Crystal & Space group & Case & Functional & Remark & Total magnetic moment per atom [μB per atom] \\
\hline
CrZn3As2Cl2 & Cmm2 & +4.5% shear strain between [010] and [001] & PW91 & - & 0.50 \\
BeMn2S2Se & No. 156 & - & DFT-PBE & not the ground state & 1.63 \\
SrCuMnF6 & No. 163 & - & DFT-r2SCAN & - & 0.44 \\
TiCrN2 & P4/mmm & - & DFT-PBE & - & 0.61 \\
MnNi3B2C2 & No. 187 & - & DFT-PBE & - & 0.11 \\
double perovskite Ba2CaOsO6 & - & 3 GPa & HSEsol & - & 0.20 \\
Pt4GeV & No. 187 & under biaxial strain of +1.2% in the (0001) plane & DFT (LDA) & - & 0.18 \\
cobalt(II) chromate & No. 63 & (010)-plane biaxial strain: +2.4%, cell clamped out of plane & DFT-PBE & - & 0.50 \\
Co4InBi & No. 187 & 6 GPa & DFT-PBEsol & - & 0.49 \\
chromium monoxide & No. 131 & under biaxial strain of -0.8% in the (001) plane & SCAN & - & 0.00 \\
Pb2NiWO6 & Fm-3m & +2% uniaxial strain along [001] & LAK & - & 0.20 \\
Fe3Pt2Co3 & No. 115 & - & DFT-PBE & - & 1.77 \\